First-principles data

Pd$_{2}$Cl$_{5}$F$_{3}$ in Cm was studied in r2SCAN+SOC (remark: doubtful), where its hole effective mass (harmonic mean over directions) equals 3.276 m0.
Within MVS, AgH$_{2}$N in P$\bar{4}$2$_{1}$m (remark: doubtful) is found to have a hole effective mass (harmonic mean over directions) of 2.069 m0.
Within DFT (PBEsol), nitrate of potash-III (biaxial ε$_{∥}$ = +1%, (10$\bar{1}$0) plane) (remark: doubtful) is found to have a hole effective mass (harmonic mean over directions) of 3.425 m0.
Sc$_{3}$HF$_{2}$Br$_{3}$I$_{3}$ in Cm was studied in vdW-DF2 (remark: doubtful), where its hole effective mass (harmonic mean over directions) equals 0.757 m0.
AgInGa$_{4}$Te$_{4}$Se$_{4}$ in P$\bar{4}$2m was studied in r2SCAN+D4, where its hole effective mass (harmonic mean over directions) equals 0.301 m0.
Na$_{2}$Ge$_{2}$O$_{5}$ (sodium digermanate) in C2/m was studied in BEEF-vdW, where its hole effective mass (harmonic mean over directions) equals 2.857 m0.
Cs4Au2PAs in Amm2 was studied in DFT (r2SCAN), where its hole effective mass (harmonic mean over directions) equals 0.907 m0 and its maximum zone-centre phonon frequency ω$_{max}$ of the modelled cell equals 288.3 cm^-1.
Zn$_{6}$MgS$_{6}$Se in R3m was studied in DFT (PBEsol), where its hole effective mass (harmonic mean over directions) equals 0.401 m0.
Within rev-vdW-DF2, AgC$_{2}$N$_{3}$ (silver(I) dicyanamide) in Cmcm (remark: doubtful) is found to have a hole effective mass (harmonic mean over directions) of 1.347 m0.
K$_{2}$RbLaI$_{6}$ in R3 was studied in DFT (PBEsol) (remark: doubtful), where its hole effective mass (harmonic mean over directions) equals 1.112 m0.
ordered Sc$_{0.5}$In$_{0.5}$N in P$\bar{4}$m2 was studied in WC, where its hole effective mass (harmonic mean over directions) equals 1.111 m0.
Within DFT (PBEsol), CsTlTaSI$_{5}$ in Imm2 (remark: doubtful) is found to have a hole effective mass (harmonic mean over directions) of 0.854 m0.
SrPbS$_{2}$O$_{8}$ in P$\bar{3}$m1 was studied in DFT (r2SCAN), where its hole effective mass (harmonic mean over directions) equals 1.458 m0.
Within DFT (PBEsol), MgGeZn2S4 in Pmm2 is found to have a hole effective mass (harmonic mean over directions) of 0.753 m0 and a maximum zone-centre phonon frequency ω$_{max}$ of the modelled cell of 388.6 cm^-1.
SnSi4C5 in I-4m2 was studied in optB88-vdW (remark: doubtful), where its hole effective mass (harmonic mean over directions) equals 0.560 m0.
VInSbF$_{6}$ in P3 was studied in DFT (LDA) (remark: doubtful), where its hole effective mass (harmonic mean over directions) equals 5.947 m0.
CaInSiH in P3m1 was studied in DFT (PBEsol) (remark: doubtful: the gap is so narrow that the bands may be inverted), where its hole effective mass (harmonic mean over directions) equals 0.354 m0.
ordered Cs$_{0.75}$Na$_{0.25}$Au in Pm$\bar{3}$m was studied in DFT (r2SCAN), where its hole effective mass (harmonic mean over directions) equals 0.481 m0.
Within DFT (LDA), Mg$_{3}$Cd$_{2}$HgSe$_{6}$ in P3m1 is found to have a hole effective mass (harmonic mean over directions) of 0.203 m0.
Within DFT (r2SCAN), CsBiS2 in R-3m is found to have a hole effective mass (harmonic mean over directions) of 0.849 m0.
Within DFT (PBEsol), Li$_{2}$Ca$_{2}$AsP in P$\bar{4}$m2 (remark: doubtful) is found to have a hole effective mass (harmonic mean over directions) of 1.972 m0.
K$_{3}$Ta$_{2}$BiO$_{9}$ in P$\bar{3}$m1 was studied in mBJ (remark: doubtful), where its hole effective mass (harmonic mean over directions) equals 1.834 m0.
Within DFT (r2SCAN), Sr$_{4}$GeSe$_{5}$ in I4 (remark: doubtful) is found to have a hole effective mass (harmonic mean over directions) of 0.957 m0.
Within TASK, SrGa$_{2}$Se$_{2}$Te$_{2}$ in Cccm is found to have a hole effective mass (harmonic mean over directions) of 0.649 m0.